We ran G₀W₀@r²SCAN on Zn<sub>2</sub>AsSe [P-4m2] and found that its inelastic mean free path (IMFP) of 5 eV electrons from G₀W₀ is 2.6 nm, its quasihole lifetime at 2 eV from one-shot GW is 2.5 fs and its inelastic mean free path (IMFP) of 2 eV holes from G₀W₀ is 1.3 nm.
When rutile NbO2 [P42/mnm] is calculated with G₀W₀@r²SCAN, the inelastic mean free path (IMFP) of 5 eV electrons from G₀W₀ is 0.6 nm.